rutile-type iron difluoride, at the lattice parameters of MnF2 | DFT-r2SCAN | mean distance to the nearest neighbour: 2.035 Å | mean distance from the Fe site to its 6 nearest neighbours: 2.122 Å
tetragonal HgClI in #115, [100], [001] shear strain component = +1.5% | PBE+D3(BJ) | mean distance to the nearest neighbour: 2.676 Å | shortest distance from Hg to its first shell of neighbours: 2.528 Å | longest distance from Hg to its first shell of neighbours: 2.844 Å
rhombohedral Co7Mo3Ti3 in #160, (11-20) in-plane biaxial strain of +1.5%, no out-of-plane cell relaxation | DFT-r2SCAN | mean distance to the nearest neighbour: 2.473 Å | shortest distance from Ti to its first shell of neighbours: 2.554 Å | longest distance from Ti to its first shell of neighbours: 2.922 Å
NiAs-type CuSn in #194, under uniaxial strain of +1% in the [0001] direction, other dimensions fixed | DFT-r2SCAN | mean distance to the nearest neighbour: 2.616 Å | shortest distance from Cu to its first shell of neighbours: 2.527 Å | longest distance from Cu to its first shell of neighbours: 2.705 Å
monoclinic VBiMgO5 in #14, (001) in-plane biaxial strain of +2.4%, no out-of-plane cell relaxation | DFT-PBEsol | mean distance to the nearest neighbour: 1.861 Å | shortest distance from V to its first shell of neighbours: 1.688 Å | longest distance from V to its first shell of neighbours: 1.743 Å
MoW2Te2SSe3, ultrathin sheet, both in-plane lattice constants changed by -0.75% | DFT-PBE | mean distance to the nearest neighbour: 2.539 Å | height between the outermost atoms: 3.914 Å | shortest distance from Se to its first shell of neighbours: 2.534 Å | longest distance from Se to its first shell of neighbours: 2.555 Å
trigonal CuCrSeTe in #156, under uniaxial strain of +1.6% in the [0001] direction, other dimensions fixed | DFT-PBEsol | mean distance to the nearest neighbour: 2.640 Å | shortest distance from Te to its first shell of neighbours: 2.719 Å | longest distance from Te to its first shell of neighbours: 2.725 Å
Fe3Co in Cmmm, +1.5% uniaxial strain along [001], other dimensions held | DFT (LDA) | mean distance to the nearest neighbour: 2.383 Å | shortest distance from Co to its first shell of neighbours: 2.383 Å | longest distance from Co to its first shell of neighbours: 2.403 Å
monoclinic disilver carbonate in #11, [100], [010] shear strain component = +2.4% | DFT-PBE | mean distance to the nearest neighbour: 1.604 Å | shortest distance from O to its first shell of neighbours: 1.295 Å | longest distance from O to its first shell of neighbours: 1.313 Å
cubic RuSi2 in #225, at the lattice parameters of CoSi2 | DFT (LDA) | mean distance to the nearest neighbour: 2.289 Å | mean distance from the Ru site to its 8 nearest neighbours: 2.289 Å
cubic Si7Ge in #215, (001) in-plane biaxial strain of +2.4%, no out-of-plane cell relaxation | DFT-r2SCAN | mean distance to the nearest neighbour: 2.400 Å | shortest distance from Ge to its first shell of neighbours: 2.429 Å | longest distance from Ge to its first shell of neighbours: 2.429 Å
HgGeI4, ultrathin sheet | DFT-PBEsol | mean distance to the nearest neighbour: 2.986 Å | height between the outermost atoms: 3.510 Å | lattice constant a: 4.240 Å | lattice constant b: 7.267 Å | mean distance from the Hg site to its 6 nearest neighbours: 3.013 Å
orthorhombic HfZrSi2 in #59, at the lattice parameters of ZrTiSi2 | DFT-PBEsol | mean distance to the nearest neighbour: 2.620 Å | mean distance from the Hf site to its 10 nearest neighbours: 2.800 Å
HfTiSO in P3m1, on the lattice of HfZrSO | DFT-PBEsol | mean distance to the nearest neighbour: 2.403 Å | mean distance from the Ti site to its 6 nearest neighbours: 2.421 Å
orthorhombic ZnNa2Ge in #63, [010], [100] shear strain component = +3.6% | DFT-PBE | mean distance to the nearest neighbour: 2.798 Å | shortest distance from Zn to its first shell of neighbours: 2.451 Å | longest distance from Zn to its first shell of neighbours: 2.759 Å
Ba2TiSnO6 in P4/mmm, +1.5% uniaxial strain along [100], other dimensions held | DFT-PBEsol | mean distance to the nearest neighbour: 2.172 Å | shortest distance from Ti to its first shell of neighbours: 1.946 Å | longest distance from Ti to its first shell of neighbours: 2.064 Å
trigonal NbTaS4 in #164, under uniaxial strain of +2.4% in the [1-100] direction, other dimensions fixed | PBE+D3(BJ) | mean distance to the nearest neighbour: 2.471 Å | shortest distance from Nb to its first shell of neighbours: 2.471 Å | longest distance from Nb to its first shell of neighbours: 2.482 Å
trigonal Hg3STe2 in #164, at the lattice parameters of Cd3STe2 | DFT-PBEsol | mean distance to the nearest neighbour: 2.869 Å | mean distance from the Hg site to its 6 nearest neighbours: 2.909 Å
Pb2SSe in P3m1, on the lattice of Hg2SSe | DFT-PBE | mean distance to the nearest neighbour: 2.626 Å | mean distance from the Pb site to its 4 nearest neighbours: 2.665 Å
orthorhombic WTiLiO5 in #38, under uniaxial strain of +1.5% in the [001] direction, other dimensions fixed | DFT-PBEsol | mean distance to the nearest neighbour: 1.882 Å | shortest distance from O to its first shell of neighbours: 1.809 Å | longest distance from O to its first shell of neighbours: 2.125 Å
Ta2TiC3 in P-3m1, -2.25% biaxial strain in the (11-20) plane, other dimensions held | DFT-PBE | mean distance to the nearest neighbour: 2.160 Å | shortest distance from C to its first shell of neighbours: 2.142 Å | longest distance from C to its first shell of neighbours: 2.214 Å
protoenstatite (magnesium metasilicate), (001) in-plane biaxial strain of +2.4%, no out-of-plane cell relaxation | DFT (LDA) | mean distance to the nearest neighbour: 1.705 Å | shortest distance from Si to its first shell of neighbours: 1.605 Å | longest distance from Si to its first shell of neighbours: 1.670 Å
tetragonal FeTiSr2O6 in #123, at the lattice parameters of Sr2RuFeO6 | DFT-PBEsol | mean distance to the nearest neighbour: 2.066 Å | mean distance from the Ti site to its 6 nearest neighbours: 1.944 Å
Zr2InB in P63/mmc, +1.5% shear strain between [11-20] and [1-100] | DFT-r2SCAN | mean distance to the nearest neighbour: 2.586 Å | shortest distance from B to its first shell of neighbours: 2.373 Å | longest distance from B to its first shell of neighbours: 2.387 Å
BaGa2H2 in P-3m1, +3% uniaxial strain along [0001], other dimensions held | DFT-r2SCAN | mean distance to the nearest neighbour: 1.886 Å | shortest distance from Ba to its first shell of neighbours: 2.701 Å | longest distance from Ba to its first shell of neighbours: 2.701 Å
tetragonal hafnium zirconate in #119, at the lattice parameters of HfTiO4 | DFT-PBE | mean distance to the nearest neighbour: 2.005 Å | mean distance from the Zr site to its 6 nearest neighbours: 2.043 Å
monoclinic PtTaS4 in #10, at the lattice parameters of VPtS4 | PBE+D3(BJ) | mean distance to the nearest neighbour: 2.412 Å | mean distance from the Ta site to its 6 nearest neighbours: 2.443 Å
zinc-blende beryllium monoxide, (111) in-plane biaxial strain of +1.6%, no out-of-plane cell relaxation | DFT-PBE | mean distance to the nearest neighbour: 1.662 Å | shortest distance from O to its first shell of neighbours: 1.662 Å | longest distance from O to its first shell of neighbours: 1.680 Å
ScAl4BN6 in P3m1, on the lattice of YAl4BN6 | DFT-PBE | mean distance to the nearest neighbour: 1.863 Å | mean distance from the Sc site to its 4 nearest neighbours: 2.067 Å
trigonal HfSSe in #156, [1-100], [11-20] shear strain component = +3% | PBE+D3(BJ) | mean distance to the nearest neighbour: 2.573 Å | shortest distance from Se to its first shell of neighbours: 2.657 Å | longest distance from Se to its first shell of neighbours: 2.685 Å
WNb3S4Se4, ultrathin sheet | DFT (LDA) | mean distance to the nearest neighbour: 2.453 Å | height between the outermost atoms: 3.337 Å | lattice constant a: 6.620 Å | mean distance from the Nb site to its 6 nearest neighbours: 2.506 Å
Mn6InZnN2 in P4/mmm, on the lattice of Mn6AgZnN2 | DFT (LDA) | mean distance to the nearest neighbour: 2.018 Å | mean distance from the In site to its 12 nearest neighbours: 2.681 Å